Computed values

Ag₂MgSiTe₄ [I4̄], H interstitial defect by r²SCAN+rVV10, against HSE06's band edges → defect's donor level, below the conduction-band bottom 1.04 eV, defect's acceptor level, above the valence-band top 0.73 eV, defect's deepest level, from the nearer band edge 0.73 eV, formation energy of interstitial H⁺ at the valence-band top 0.99 eV
SrAl₂Te₂Se₂ [Cccm] by r²SCAN+rVV10 → volume 30 Å³/atom